DFT results

Within LAK ΔSCF on r2SCAN geometries, an O atom (neighbours Ga at 1.98 Å (which has 5 O), In at 2.08 Å (4 O), In at 2.16 Å (6 O), In at 2.32 Å (7 O); 4.0 Å from the defect) at an O vacancy (charge +2; the missing O was bonded to 1 In, 2 Ga and 1 Zn; nearest metals Ga at 2.2 Å, Ga at 2.2 Å, In at 2.3 Å, Zn at 2.7 Å and In at 3.3 Å) in a-InGaZnO$_4$ (remark: not checked against measurements; a learned potential made the glass; without the cell's charged background, about 0.2 eV higher per unit of positive charge) is found to have a XPS chemical shift ΔE$_b$ of the O 1s level relative to its mean in the defect-free film of -0.22 eV.